Task: estimate the TASK result for V4FeW3 [Im-3m, #229].
Answer: electronic density of states near the Fermi level (within about 0.2 eV) 0.439 states/eV per atom

Task: estimate the HSE06 result for Pb4HgZnTe6 [P3m1, #156] (remark: without LO-TO splitting).
Answer: highest Γ-point phonon frequency 162 cm-1

Task: estimate the BEEF-vdW result for MoI3 [C2/m, #12].
Answer: total magnetic moment per atom 0.00 μB per atom

Task: estimate the AM05 result for Sc2MoSi5 [I4mm].
Answer: electronic density of states near the Fermi level (within about 0.2 eV) 0.540 states/eV per atom